Y2Sc2InN5 (space group C2/m)
functional: PET-OMat-S+D3(BJ) (machine-learned potential)
arithmetic mean of the Voigt and Reuss shear moduli: 114.0 GPa
Hill Young's modulus EH: 280.4 GPa

ordered Cs0.75K0.25TlO (space group P1)
functional: PBEsol
arithmetic mean of the Voigt and Reuss shear moduli: 10.95 GPa
Hill Young's modulus EH: 27.73 GPa
maximum phonon frequency at Γ (simulation cell): 357.7 1/cm
KTlO–CsTlO mixing energy (C2/m endmembers as reference): 7.354 meV atom⁻¹
VRH Poisson's ratio: 0.266
aggregate compressional wave velocity VP: 2.242 km/s

W2CSi (space group P-6m2)
functional: PET-MAD-S 1.6 (machine-learned potential)
arithmetic mean of the Voigt and Reuss shear moduli: 146.8 GPa
Hill Young's modulus EH: 374.6 GPa
elastic stiffness c11: 430.6 GPa
elastic stiffness c12: 154.8 GPa
elastic stiffness c13: 224.5 GPa
elastic stiffness c33: 443.9 GPa

Rb2CaZnBr6 (space group Fm-3m)
functional: PBE
arithmetic mean of the Voigt and Reuss shear moduli: 10.03 GPa
Hill Young's modulus EH: 26.35 GPa
elastic stiffness c11: 37.67 GPa
elastic stiffness c12: 16.39 GPa
elastic stiffness c44: 9.65 GPa
maximum phonon frequency at Γ (simulation cell): 190.5 1/cm

ordered MnSi0.5Ge0.5 (space group P2_1)
functional: PET-OMat-S (machine-learned potential)
arithmetic mean of the Voigt and Reuss shear moduli: 96.10 GPa
Hill Young's modulus EH: 222.8 GPa

AgLiSe (space group F-43m)
functional: PBE
arithmetic mean of the Voigt and Reuss shear moduli: 16.67 GPa
Hill Young's modulus EH: 44.64 GPa
elastic stiffness c11: 64.25 GPa
elastic stiffness c12: 37.10 GPa
elastic stiffness c44: 19.13 GPa

ordered Zn0.75Cd0.25Cl2 (space group R-3m)
functional: PET-OMat-S+D3(BJ) (machine-learned potential)
arithmetic mean of the Voigt and Reuss shear moduli: 11.10 GPa
Hill Young's modulus EH: 28.89 GPa
elastic stiffness c11: 68.77 GPa
elastic stiffness c12: 27.33 GPa
elastic stiffness c13: 9.29 GPa
elastic stiffness c33: 24.78 GPa

InGa5P6 (space group Cm)
functional: MACE-MPA-0 (machine-learned potential)
arithmetic mean of the Voigt and Reuss shear moduli: 40.57 GPa
Hill Young's modulus EH: 103.7 GPa

ordered Sn0.75Ge0.25Te (space group Pm-3m)
functional: PBEsol
arithmetic mean of the Voigt and Reuss shear moduli: 34.32 GPa
Hill Young's modulus EH: 83.44 GPa

MgCd2C3N6 (space group C2/m)
functional: PET-MAD-S 1.6 (machine-learned potential)
arithmetic mean of the Voigt and Reuss shear moduli: 31.95 GPa
Hill Young's modulus EH: 86.14 GPa
maximum phonon frequency at Γ (simulation cell): 2031 1/cm
MgCN2–CdCN2 mixing energy (R-3m endmembers as reference): 1.074 meV atom⁻¹
VRH Poisson's ratio: 0.348
aggregate compressional wave velocity VP: 5.767 km/s

Cu3In2GaS3Se3 (space group P31m)
functional: PET-MAD-S 1.6 (machine-learned potential)
arithmetic mean of the Voigt and Reuss shear moduli: 21.52 GPa
Hill Young's modulus EH: 58.07 GPa
maximum phonon frequency at Γ (simulation cell): 297.5 1/cm
CuInSSe–CuGaSSe mixing energy (P3m1 endmembers as reference): -6.533 meV atom⁻¹
VRH Poisson's ratio: 0.350
aggregate compressional wave velocity VP: 4.253 km/s

Si4Ge3C (space group P-43m)
functional: PET-OMat-S (machine-learned potential)
arithmetic mean of the Voigt and Reuss shear moduli: 50.50 GPa
Hill Young's modulus EH: 127.9 GPa
SiGe–SiC mixing energy (F-43m endmembers as reference): 251.9 meV atom⁻¹
VRH Poisson's ratio: 0.266
Vickers hardness HV from an empirical formula: 7.626 GPa
aggregate compressional wave velocity VP: 6.412 km/s

TiNbFe4 (space group P6_3mc)
functional: PET-OMat-S (machine-learned potential)
arithmetic mean of the Voigt and Reuss shear moduli: 64.65 GPa
Hill Young's modulus EH: 164.5 GPa
elastic stiffness c11: 205.3 GPa
elastic stiffness c12: 64.09 GPa
elastic stiffness c13: 76.52 GPa
elastic stiffness c33: 245.4 GPa

Al2CS (space group R3m)
functional: PET-MAD-S 1.6 (machine-learned potential)
arithmetic mean of the Voigt and Reuss shear moduli: 67.04 GPa
Hill Young's modulus EH: 163.6 GPa
elastic stiffness c11: 226.6 GPa
elastic stiffness c12: 55.26 GPa
elastic stiffness c13: 32.32 GPa
elastic stiffness c33: 189.2 GPa

Ba2SO5 (space group C2/m)
functional: SevenNet-l3i5 (machine-learned potential)
arithmetic mean of the Voigt and Reuss shear moduli: 11.10 GPa
Hill Young's modulus EH: 30.00 GPa
maximum phonon frequency at Γ (simulation cell): 1074 1/cm
VRH Poisson's ratio: 0.351
aggregate compressional wave velocity VP: 3.341 km/s
polycrystalline shear wave velocity: 1.601 km/s

Pd5Pt3Ge4Si4 (space group Pm)
functional: PET-OMat-S (machine-learned potential)
arithmetic mean of the Voigt and Reuss shear moduli: 51.19 GPa
Hill Young's modulus EH: 136.8 GPa
maximum phonon frequency at Γ (simulation cell): 371.7 1/cm
Pt2GeSi–Pd2GeSi mixing energy (Pm endmembers as reference): -12.43 meV atom⁻¹